Relaxed structures from a DFT study of Zn on Ga's site at the Ga core of the Lomer edge dislocation in GaP (F-43m)

They can include metastable forms and reference structures, such as a clean host or a free molecule. Learned potentials proposed many of the starting structures, and made any amorphous part.

The defect in the dipole's cell (Ga279P280Zn, charge +1), relaxed in r2SCAN:
560
Lattice="19.1433 -19.3605 -1.9294 19.1434 19.3605 1.9258 0 0 15.4207" pbc="T T T"
Ga 19.172 -17.299 -0.001
P 17.368 -15.868 -0.002
P 21.187 -15.918 -0.002
Ga 19.659 -11.771 -0.002
Ga 23.496 -11.801 -0.002
Ga 15.912 -11.672 -0.001
Ga 12.149 -11.51 0
P 25.492 -10.451 -0.001
P 21.595 -10.387 -0.002
P 10.209 -10.259 0.001
P 14.08 -10.264 0
P 17.822 -10.336 -0.002
Ga 8.292 -6.436 0.008
Ga 12.126 -6.425 0.005
Ga 15.881 -6.318 0.003
Ga 19.595 -6.222 -0.002
Ga 23.45 -6.206 -0.002
Ga 27.378 -6.122 -0.002
Ga 31.322 -6.123 -0.002
P 10.202 -5.182 0.016
P 6.459 -5.038 0.015
P 13.961 -5.035 0.011
P 17.658 -4.84 -0.001
P 21.468 -4.826 -0.001
P 25.354 -4.768 -0.002
P 33.347 -4.769 -0.002
P 29.351 -4.654 -0.002
Ga 11.437 -1.179 0.039
Ga 5.321 -0.784 0.011
Ga 15.099 -0.789 0.003
Ga 1.468 -0.713 0.002
Ga 18.947 -0.713 0
Ga 22.831 -0.669 -0.001
Ga 35.871 -0.669 -0.003
Ga 26.782 -0.575 -0.002
Ga 31.921 -0.575 -0.003
Ga 9.021 -1.139 0.056
P 18.79 -18.646 1.926
Ga 17.586 -14.508 1.926
Ga 21.399 -14.549 1.926
P 23.408 -13.198 1.926
P 19.545 -13.139 1.926
P 15.839 -12.996 1.927
Ga 10.21 -8.972 1.929
Ga 14.074 -8.973 1.928
Ga 17.829 -9 1.927
Ga 21.601 -8.997 1.926
Ga 25.485 -9.019 1.926
Ga 29.351 -9.025 1.925
P 8.27 -7.718 1.934
P 12.144 -7.712 1.931
P 15.952 -7.63 1.929
P 19.692 -7.591 1.926
P 23.53 -7.61 1.926
P 27.417 -7.559 1.925
Ga 10.21 -3.884 1.933
Ga 6.573 -3.713 1.934
Ga 13.847 -3.718 1.932
Ga 17.47 -3.484 1.927
Ga 21.286 -3.452 1.926
Ga 25.223 -3.371 1.925
Ga 33.479 -3.371 1.925
Ga 29.35 -3.222 1.925
P 8.453 -2.432 1.934
P 11.967 -2.435 1.944
P 4.918 -2.127 1.931
P 15.5 -2.127 1.928
P 19.285 -2.063 1.927
P 23.144 -2.031 1.926
P 35.559 -2.031 1.925
P 27.152 -1.927 1.926
P 31.551 -1.926 1.925
Ga 12.562 1.842 1.933
Ga 7.868 1.852 1.939
Ga 3.89 2.02 1.931
Ga 16.53 2.017 1.928
Ga 20.388 2.059 1.927
Ga 24.174 2.117 1.926
Ga 34.529 2.119 1.925
Ga 27.702 2.574 1.925
Ga 31.003 2.574 1.925
P 10.209 2.995 1.93
P 5.994 3.338 1.929
P 14.427 3.338 1.929
P 18.374 3.443 1.927
P 22.192 3.491 1.926
P 25.758 3.769 1.926
P 32.946 3.771 1.925
P 29.352 4.12 1.925
Ga 8.269 7.428 1.93
Ga 12.146 7.426 1.93
Ga 16.066 7.561 1.929
Ga 19.901 7.589 1.927
Ga 23.647 7.685 1.926
Ga 27.413 7.85 1.926
P 10.208 8.89 1.928
P 14.067 8.909 1.928
P 17.967 8.975 1.928
P 21.738 9.023 1.927
P 25.479 9.093 1.928
Ga 23.677 13.041 1.928
Ga 19.961 13.136 1.927
Ga 16.107 13.153 1.927
P 18.089 14.534 1.927
P 21.899 14.517 1.93
Ga 19.172 -17.299 3.853
P 17.368 -15.868 3.854
P 21.187 -15.917 3.854
Ga 19.661 -11.773 3.854
Ga 23.496 -11.801 3.854
Ga 15.913 -11.673 3.855
Ga 12.15 -11.511 3.855
P 25.492 -10.451 3.853
P 21.595 -10.387 3.854
P 10.208 -10.262 3.855
P 14.081 -10.265 3.855
P 17.824 -10.34 3.855
Ga 8.294 -6.421 3.856
Ga 12.124 -6.419 3.855
Ga 15.878 -6.313 3.855
Ga 19.596 -6.223 3.854
Ga 23.451 -6.206 3.853
Ga 27.379 -6.122 3.853
Ga 31.323 -6.122 3.853
P 10.207 -5.168 3.856
P 6.461 -5.027 3.856
P 13.959 -5.028 3.855
P 17.66 -4.841 3.854
P 21.469 -4.826 3.854
P 25.355 -4.768 3.853
P 33.348 -4.768 3.853
P 29.351 -4.653 3.853
Ga 9.002 -1.182 3.856
Ga 11.423 -1.184 3.855
Ga 5.326 -0.782 3.856
Ga 15.095 -0.788 3.855
Ga 1.469 -0.711 3.856
Ga 18.947 -0.713 3.854
Ga 22.831 -0.669 3.854
Ga 35.872 -0.668 3.852
Ga 26.782 -0.575 3.853
Ga 31.921 -0.575 3.853
P 7.43 0.52 3.856
P 12.992 0.519 3.856
P 3.522 0.67 3.856
P 16.896 0.67 3.855
P 20.77 0.714 3.854
P 24.657 0.785 3.854
P 34.047 0.786 3.852
P 28.232 1.294 3.853
P 30.472 1.295 3.853
Ga 10.209 4.466 3.856
Ga 6.155 4.726 3.856
Ga 14.264 4.723 3.855
Ga 18.161 4.81 3.855
Ga 21.973 4.85 3.854
Ga 25.659 5.09 3.853
Ga 33.045 5.091 3.852
Ga 29.352 5.365 3.853
P 8.249 5.979 3.855
P 12.168 5.978 3.855
P 16.153 6.164 3.855
P 20.015 6.222 3.854
P 23.721 6.362 3.853
P 27.418 6.569 3.853
P 31.286 6.569 3.852
Ga 14.073 10.341 3.855
Ga 17.959 10.364 3.855
Ga 21.732 10.361 3.855
Ga 25.485 10.383 3.856
P 23.611 11.731 3.856
P 12.141 11.802 3.855
P 16.029 11.75 3.855
P 19.869 11.77 3.855
Ga 18.271 15.909 3.855
Ga 22.089 15.878 3.856
P 20.274 17.298 3.855
P 18.79 -18.645 5.781
Ga 17.587 -14.508 5.781
Ga 21.4 -14.549 5.781
P 23.41 -13.199 5.782
P 19.546 -13.139 5.782
P 15.839 -12.996 5.782
Ga 10.21 -8.972 5.781
Ga 14.074 -8.973 5.781
Ga 17.829 -9 5.782
Ga 21.601 -8.997 5.782
Ga 25.485 -9.019 5.781
Ga 29.351 -9.026 5.78
P 8.27 -7.718 5.777
P 12.144 -7.712 5.779
P 15.952 -7.63 5.78
P 19.692 -7.591 5.782
P 23.531 -7.61 5.781
P 27.418 -7.559 5.781
Ga 10.21 -3.884 5.778
Ga 6.573 -3.713 5.778
Ga 13.847 -3.718 5.779
Ga 17.469 -3.484 5.782
Ga 21.286 -3.451 5.781
Ga 25.223 -3.371 5.781
Ga 33.478 -3.371 5.78
Ga 29.35 -3.222 5.78
P 8.453 -2.432 5.777
P 11.967 -2.435 5.767
P 4.918 -2.127 5.781
P 15.5 -2.127 5.782
P 19.285 -2.063 5.782
P 23.144 -2.031 5.781
P 35.559 -2.031 5.78
P 27.152 -1.927 5.781
P 31.551 -1.926 5.78
Ga 12.562 1.842 5.779
Ga 7.868 1.852 5.772
Ga 3.89 2.02 5.781
Ga 16.53 2.017 5.781
Ga 20.388 2.059 5.781
Ga 24.174 2.118 5.781
Ga 34.529 2.119 5.78
Ga 27.702 2.574 5.781
Ga 31.003 2.575 5.78
P 10.209 2.995 5.781
P 5.994 3.338 5.782
P 14.427 3.339 5.782
P 18.374 3.444 5.782
P 22.192 3.491 5.782
P 25.758 3.769 5.781
P 32.946 3.771 5.78
P 29.352 4.12 5.78
Ga 8.269 7.428 5.78
Ga 12.146 7.426 5.781
Ga 16.066 7.561 5.781
Ga 19.9 7.588 5.782
Ga 23.646 7.683 5.781
Ga 27.412 7.848 5.781
P 10.208 8.89 5.782
P 14.067 8.909 5.782
P 17.966 8.975 5.782
P 21.737 9.022 5.781
P 25.478 9.09 5.781
Ga 23.684 13.049 5.781
Ga 19.963 13.139 5.782
Ga 16.108 13.154 5.782
P 18.09 14.535 5.782
P 21.901 14.52 5.782
Ga 19.174 -17.3 7.708
P 17.37 -15.868 7.709
P 21.191 -15.918 7.709
Ga 19.659 -11.771 7.71
Ga 23.496 -11.801 7.709
Ga 15.913 -11.672 7.71
Ga 12.149 -11.51 7.71
P 25.492 -10.451 7.708
P 21.595 -10.388 7.709
P 10.208 -10.259 7.71
P 14.08 -10.264 7.709
P 17.823 -10.337 7.711
Ga 8.291 -6.436 7.703
Ga 12.126 -6.424 7.705
Ga 15.881 -6.318 7.707
Ga 19.595 -6.221 7.71
Ga 23.45 -6.206 7.709
Ga 27.379 -6.122 7.708
Ga 31.322 -6.123 7.708
P 10.201 -5.182 7.696
P 6.459 -5.038 7.697
P 13.961 -5.035 7.699
P 17.658 -4.84 7.71
P 21.469 -4.826 7.709
P 25.354 -4.768 7.708
P 33.347 -4.769 7.708
P 29.351 -4.654 7.708
Ga 11.436 -1.178 7.672
Ga 9.02 -1.139 7.655
Ga 5.321 -0.784 7.701
Ga 15.099 -0.789 7.708
Ga 1.467 -0.712 7.709
Ga 18.947 -0.713 7.709
Ga 22.831 -0.669 7.709
Ga 35.871 -0.669 7.707
Ga 26.782 -0.575 7.708
Ga 31.921 -0.575 7.708
P 7.423 0.526 7.701
P 12.999 0.522 7.705
P 3.521 0.671 7.71
P 16.897 0.671 7.709
P 20.77 0.714 7.709
P 24.657 0.785 7.709
P 34.047 0.787 7.707
P 28.232 1.294 7.708
P 30.473 1.295 7.708
Ga 10.208 4.474 7.7
Ga 6.158 4.725 7.708
Ga 14.267 4.728 7.706
Ga 18.161 4.811 7.709
Ga 21.973 4.85 7.709
Ga 25.659 5.09 7.709
Ga 33.045 5.091 7.708
Ga 29.352 5.365 7.708
P 8.249 5.982 7.708
P 12.169 5.981 7.707
P 16.155 6.167 7.707
P 20.016 6.222 7.709
P 23.721 6.362 7.709
P 27.418 6.569 7.709
P 31.286 6.569 7.708
Ga 14.073 10.339 7.71
Ga 17.958 10.362 7.71
Ga 21.731 10.361 7.709
Ga 25.485 10.382 7.707
P 16.028 11.75 7.71
P 23.61 11.731 7.706
P 12.141 11.801 7.71
P 19.867 11.769 7.708
Ga 18.271 15.909 7.709
Ga 22.089 15.878 7.708
P 20.274 17.298 7.709
P 18.789 -18.644 9.637
Ga 17.587 -14.508 9.637
Ga 21.402 -14.55 9.637
P 23.411 -13.201 9.636
P 19.547 -13.14 9.637
P 15.839 -12.996 9.637
Ga 10.211 -8.972 9.638
Ga 14.074 -8.973 9.636
Ga 17.826 -8.996 9.639
Ga 21.6 -8.997 9.637
Ga 25.485 -9.019 9.636
Ga 29.351 -9.027 9.636
P 8.27 -7.717 9.634
P 12.145 -7.71 9.635
P 15.948 -7.624 9.64
P 19.691 -7.59 9.637
P 23.53 -7.61 9.636
P 27.417 -7.559 9.636
Ga 10.229 -3.943 9.642
Ga 6.544 -3.748 9.626
Ga 13.841 -3.723 9.617
Ga 17.462 -3.482 9.637
Ga 21.284 -3.451 9.636
Ga 25.222 -3.371 9.636
Ga 33.478 -3.372 9.635
Ga 29.35 -3.222 9.635
P 8.47 -2.479 9.552
P 11.935 -2.46 9.567
P 4.916 -2.133 9.627
P 15.489 -2.123 9.64
P 19.28 -2.063 9.637
P 23.142 -2.032 9.636
P 35.559 -2.031 9.635
P 27.151 -1.927 9.636
P 31.551 -1.926 9.635
Ga 12.563 1.845 9.624
Ga 7.898 1.865 9.597
Ga 3.897 2.022 9.63
Ga 16.526 2.021 9.634
Ga 20.387 2.06 9.636
Ga 24.174 2.118 9.637
Ga 34.53 2.119 9.635
Ga 27.702 2.574 9.636
Ga 31.003 2.574 9.636
P 10.213 3.009 9.629
P 6.007 3.335 9.639
P 14.424 3.346 9.63
P 18.373 3.444 9.637
P 22.192 3.491 9.637
P 25.758 3.769 9.636
P 32.947 3.77 9.636
P 29.352 4.12 9.636
Ga 8.27 7.428 9.636
Ga 12.146 7.424 9.637
Ga 16.064 7.558 9.638
Ga 19.9 7.588 9.637
Ga 23.647 7.685 9.636
Ga 27.413 7.85 9.636
P 10.208 8.89 9.637
P 14.066 8.908 9.637
P 17.965 8.973 9.637
P 21.738 9.023 9.636
P 25.479 9.093 9.635
Ga 23.677 13.041 9.634
Ga 19.96 13.136 9.636
Ga 16.107 13.153 9.637
P 18.089 14.534 9.636
P 21.899 14.517 9.633
Ga 19.174 -17.3 11.566
P 17.369 -15.868 11.564
P 21.191 -15.918 11.564
Ga 19.66 -11.771 11.564
Ga 23.496 -11.801 11.564
Ga 15.912 -11.672 11.565
Ga 12.149 -11.51 11.565
P 25.492 -10.451 11.564
P 21.595 -10.388 11.564
P 10.209 -10.259 11.566
P 14.08 -10.263 11.565
P 17.822 -10.337 11.565
Ga 8.286 -6.442 11.566
Ga 12.139 -6.43 11.566
Ga 15.869 -6.304 11.565
Ga 19.592 -6.221 11.564
Ga 23.449 -6.206 11.564
Ga 27.378 -6.123 11.563
Ga 31.322 -6.123 11.563
P 10.205 -5.196 11.566
P 6.462 -5.033 11.566
P 13.949 -5.01 11.566
P 17.655 -4.838 11.565
P 21.467 -4.825 11.564
P 25.354 -4.768 11.563
P 33.347 -4.769 11.563
P 29.351 -4.654 11.563
Ga 8.456 -1.441 11.566
Zn 11.943 -1.416 11.565
Ga 5.262 -0.809 11.566
Ga 15.104 -0.769 11.566
Ga 1.46 -0.718 11.566
Ga 18.95 -0.713 11.565
Ga 22.831 -0.669 11.564
Ga 35.87 -0.67 11.563
Ga 26.782 -0.575 11.563
Ga 31.921 -0.575 11.563
P 7.434 0.576 11.566
P 12.984 0.577 11.566
P 3.512 0.684 11.566
P 16.903 0.679 11.565
P 20.771 0.715 11.565
P 24.657 0.785 11.564
P 34.048 0.787 11.563
P 28.232 1.293 11.563
P 30.473 1.295 11.563
Ga 10.206 4.472 11.566
Ga 6.161 4.725 11.566
Ga 14.261 4.72 11.566
Ga 18.16 4.81 11.565
Ga 21.973 4.851 11.565
Ga 25.659 5.09 11.564
Ga 33.045 5.092 11.563
Ga 29.352 5.366 11.563
P 8.25 5.983 11.566
P 12.167 5.978 11.566
P 16.151 6.162 11.565
P 20.015 6.221 11.565
P 23.721 6.363 11.564
P 27.418 6.569 11.564
P 31.286 6.57 11.563
Ga 14.073 10.339 11.565
Ga 17.958 10.362 11.565
Ga 21.731 10.36 11.564
Ga 25.485 10.381 11.563
P 16.028 11.749 11.565
P 23.611 11.731 11.564
P 12.141 11.801 11.565
P 19.867 11.769 11.564
Ga 18.27 15.907 11.564
Ga 22.082 15.868 11.561
P 20.275 17.297 11.563
P 18.79 -18.645 13.492
Ga 17.586 -14.508 13.492
Ga 21.4 -14.549 13.493
P 23.41 -13.199 13.491
P 19.546 -13.139 13.491
P 15.839 -12.996 13.492
Ga 10.211 -8.972 13.493
Ga 14.075 -8.973 13.494
Ga 17.826 -8.996 13.491
Ga 21.6 -8.997 13.491
Ga 25.485 -9.019 13.491
Ga 29.351 -9.026 13.492
P 8.27 -7.717 13.498
P 12.145 -7.71 13.496
P 15.948 -7.624 13.49
P 19.691 -7.59 13.491
P 23.53 -7.61 13.491
P 27.417 -7.559 13.491
Ga 10.229 -3.943 13.491
Ga 6.545 -3.748 13.506
Ga 13.842 -3.723 13.515
Ga 17.462 -3.482 13.492
Ga 21.284 -3.451 13.492
Ga 25.222 -3.371 13.491
Ga 33.478 -3.372 13.491
Ga 29.35 -3.222 13.491
P 4.917 -2.133 13.505
P 15.489 -2.123 13.491
P 19.28 -2.063 13.493
P 23.142 -2.032 13.492
P 35.559 -2.031 13.49
P 27.151 -1.927 13.491
P 31.551 -1.926 13.49
Ga 12.563 1.845 13.508
Ga 7.898 1.865 13.535
Ga 3.897 2.022 13.503
Ga 16.526 2.021 13.497
Ga 20.388 2.06 13.493
Ga 24.174 2.118 13.492
Ga 34.53 2.119 13.49
Ga 27.702 2.574 13.491
Ga 31.003 2.575 13.491
P 10.213 3.009 13.503
P 6.007 3.335 13.493
P 14.424 3.346 13.502
P 18.373 3.444 13.493
P 22.192 3.492 13.492
P 25.758 3.769 13.491
P 32.947 3.771 13.491
P 29.352 4.12 13.491
Ga 8.27 7.428 13.495
Ga 12.146 7.424 13.494
Ga 16.064 7.558 13.493
Ga 19.9 7.588 13.492
Ga 23.647 7.685 13.492
Ga 27.412 7.849 13.491
P 10.208 8.89 13.493
P 14.066 8.908 13.493
P 17.965 8.973 13.492
P 21.737 9.022 13.492
P 25.479 9.094 13.492
Ga 23.678 13.042 13.492
Ga 19.96 13.135 13.492
Ga 16.107 13.152 13.492
P 18.09 14.534 13.492
P 21.899 14.518 13.492
P 8.47 -2.478 13.58
P 11.935 -2.46 13.564
P 7.423 0.526 15.431
P 12.999 0.522 15.427
P 3.522 0.671 15.423
P 16.897 0.671 15.421
P 20.77 0.714 15.42
P 24.657 0.785 15.419
P 34.047 0.786 15.418
P 28.232 1.293 15.418
P 30.473 1.295 15.418
Ga 10.208 4.474 15.432
Ga 6.158 4.725 15.424
Ga 14.267 4.728 15.426
Ga 18.162 4.811 15.421
Ga 21.974 4.851 15.42
Ga 25.659 5.09 15.419
Ga 33.045 5.092 15.418
Ga 29.352 5.366 15.418
P 8.249 5.982 15.423
P 12.169 5.981 15.424
P 16.155 6.167 15.423
P 20.016 6.222 15.42
P 23.721 6.363 15.419
P 27.418 6.569 15.419
P 31.286 6.57 15.418
Ga 14.073 10.339 15.42
Ga 17.958 10.362 15.42
Ga 21.731 10.36 15.419
Ga 25.485 10.381 15.421
P 16.028 11.749 15.42
P 23.611 11.731 15.42
P 12.141 11.801 15.42
P 19.868 11.769 15.42
Ga 18.27 15.907 15.42
Ga 22.082 15.868 15.423
P 20.275 17.297 15.421
